DFT results

| crystal | symmetry | functional | result |
|---|---|---|---|
| MnBa2O4 | I4/mmm | r2SCAN | density 6.41 g/cm³; energy above competing phases 30 meV/atom; cohesive energy 5.32 eV/atom |
| Pt8YP2 | C2/m | r2SCAN | density 15.94 g/cm³; energy above competing phases -19 meV/atom; cohesive energy 5.82 eV/atom; states at Fermi level 0.40 per eV per atom |
| BiSnGa | I4mm | r²SCAN+rVV10 | density 8.68 g/cm³; energy above competing phases 185 meV/atom; cohesive energy 2.83 eV/atom; states at Fermi level 0.43 per eV per atom |
| ScKP4O12 | C2/c | r²SCAN+rVV10 | density 3.10 g/cm³; energy above competing phases 20 meV/atom; cohesive energy 5.61 eV/atom |
| Co19Si8B4 | C2 | r2SCAN | density 7.51 g/cm³; energy above competing phases -7 meV/atom; cohesive energy 5.23 eV/atom; states at Fermi level 0.29 per eV per atom |
| Rb2BaO2 | Pbcn | r2SCAN | density 4.41 g/cm³; energy above competing phases 34 meV/atom; cohesive energy 3.55 eV/atom |
| Cu3BS4 | I-42m | r2SCAN | density 4.37 g/cm³; energy above competing phases -18 meV/atom; cohesive energy 4.10 eV/atom; states at Fermi level 0.59 per eV per atom |
| Nb3Mo2Ru | Cmmm | r2SCAN | density 9.66 g/cm³; energy above competing phases 3 meV/atom; cohesive energy 6.38 eV/atom; states at Fermi level 0.57 per eV per atom |